Calculated properties

We ran DFT (r2SCAN) on V$_4$AuAl$_3$ [Immm, No. 71] and found that its resistivity × MFP, worst axis is 29.3 ×10⁻¹⁶ Ω m². When MgZn5 [Cmmm] is calculated with DFT (r2SCAN), the atomic volume is 15 Å3/atom.